{"formula": "amorphous Ga-Zn-O with Ga:Zn = 1:5", "case": "Zn atom (bonded to 4 O at 1.94 to 2.04 Å), quenched structure 1, no defects", "xc": "LAK on r2SCAN geometries", "remark": "such values missed their lab check; a learned potential made the glass", "C_Q(⁶⁷Zn) [MHz]": 13.0}
{"formula": "amorphous TiO2 with 4.1×10¹⁴ OH/cm²", "case": "reaction [C2H5O]* + MoCl5 → Cl* + [C2H5O]MoCl4 at a full inhibitor layer of ethanol (bound by EtOH + OH* → C2H5O* + H2O; 4.1 per nm²), 1.46 nm² supercell, gas pressure 10 Pa", "xc": "transition-state theory on HSE06-D3(BJ)//r2SCAN+rVV10", "remark": "not checked against measurements; from a constrained structure, not a true saddle; in the adsorbed product the ligand only bridges to the surface; one patch of a glass that a learned potential made; the constraint may raise the top; the products lie above the transition state; the separated products may be too high; with estimated vibrations", "base-10 logarithm of the per-site net rate in s⁻¹ at 250 °C, assuming no competing reactions": 4.1}
{"formula": "initially bare α-Al2O3(0001), after adsorbing 15.3 HCl per nm²", "case": "1.37 nm² cell", "xc": "r2SCAN+rVV10", "remark": "a rebuilt layer, which a real surface needn't reach", "⟨q_Bader⟩ before modification, lifted surface Al bonded to 2 added Cl [e]": 2.57, "mean Bader charge on the modified surface, lifted Al bonded to 2 added Cl [e]": 2.55, "⟨d(Al–O)⟩ before modification (unbroken back bonds, lifted surface Al bound to 2 added Cl) [Å]": 1.733, "average length of the intact Al–O back bonds after surface modification (lifted surface Al bonded to 2 added Cl) [Å]": 1.815}
{"formula": "exchange reaction Ir(acac)(CO)2 (g) + SiH2Cl2 (g) → IrH(CO)2 (g) + SiHCl2OC(CH3)(CHC(CH3)(O)) (g)", "case": "acac: acetylacetonate", "xc": "transition-state theory with Eckart tunneling on PBE0-D3(BJ)//ωB97X-D3(BJ)", "remark": "not checked against measurements", "decadic logarithm of the reaction rate constant in cm³ per molecule per second at 100 °C in the high-pressure limit": -27.3, "decadic logarithm of the reaction rate constant in cm³ per molecule per second at 200 °C in the high-pressure limit": -24.8, "decadic logarithm of the reaction rate constant in cm³ per molecule per second at 300 °C in the high-pressure limit": -23.1, "decadic logarithm of the reaction rate constant in cm³ per molecule per second at 400 °C in the high-pressure limit": -21.9}